| Compound | Symmetry | Case | Theory | Result |
|---|---|---|---|---|
| SnGe3S2Se2 | R3m | - | PET-OMat-S (machine-learned potential) | shear modulus (Hill average) 19.37 GPa; Young's modulus (Hill average) 48.88 GPa; elastic constant C11 77.28 GPa; elastic constant C12 21.77 GPa; elastic constant C13 26.10 GPa; elastic constant C33 32.44 GPa |
| Cs2Sn2Cl5I | Amm2, no. 38 | -2% biaxial strain in the (001) plane | HSE | lattice constant a 5.508 Å; lattice constant b 11.69 Å; lattice constant c 11.62 Å; density 3.583 g/cm³; mean distance to the nearest neighbour 2.885 Å; shortest distance from Cs to its first shell of neighbours 3.549 Å |